Simulation summary

At the DFT-PBEsol level, orthorhombic CuHg<sub>7</sub> (Fmmm, no. 69) shows a calculated density of 14.21 g cm⁻³, an average distance from each atom to its closest neighbor of 2.844 angstrom, a cell length a of 5.684 angstrom, a cell length b of 7.772 angstrom, a lattice parameter c of 15.53 angstrom and an average of the 12 shortest interatomic distances from the Hg site of 3.177 angstrom.
At the DFT-r2SCAN level, TaMoO5 (Pmma) shows a calculated density of 6.880 g cm⁻³, an average distance from each atom to its closest neighbor of 1.902 angstrom, a cell length a of 7.411 angstrom, a cell length b of 3.814 angstrom, a lattice parameter c of 6.096 angstrom and an average of the 6 shortest interatomic distances from the Ta site of 1.968 angstrom.
At the DFT-PBEsol level, tetragonal Ga<sub>5</sub>NiU (P4/mmm, no. 123) (remark: not the ground state) shows a calculated density of 9.187 g cm⁻³, an average distance from each atom to its closest neighbor of 2.593 angstrom, a cell length a of 4.180 angstrom, a lattice parameter c of 6.675 angstrom and an average of the 8 shortest interatomic distances from the Ni site of 2.465 angstrom. Measurements on it find a = 4.237, c = 6.785 Å (HoGa5Co type).
According to DFT-r2SCAN, hexagonal Pt<sub>3</sub>Ti<sub>3</sub>Si<sub>2</sub>Ge (P-6, no. 174) has a calculated density of 10.49 g cm⁻³, an average distance from each atom to its closest neighbor of 2.503 angstrom, a cell length a of 6.454 angstrom, a lattice parameter c of 3.765 angstrom and an average of the 4 shortest interatomic distances from the Pt site of 2.473 angstrom.